DFT results

Formula; Space group; Case; Method; Remark; Surface energy σ [J/m2]
KSnF3; R-3; (10-11) surface, 10.7 Å film; DFT (LDA); doubtful: it includes the strain energy of another functional's geometry; 0.5